DFT results

r²SCAN+rVV10 predicts that Na2YAcSe4 (space group P2/m) has an electron density of states mass of 0.69 m_e, an effective density of conduction states at 300 K of 1.4e+19 per cm³, a distance to the next conduction band of 0.13 eV, a hole mass of 1.4 m_e, a hole density of states mass of 3.7 m_e and an effective density of valence states at 300 K of 1.8e+20 per cm³.